Calculated properties

rev-vdW-DF2 predicts that Al(N(CH3)2)(CH3O) adsorbed on Al-terminated D023-ZrAl3(110) has a Al-O bond length within the adsorbate of 1.83 Å and a C-O bond length within the adsorbate of 1.44 Å.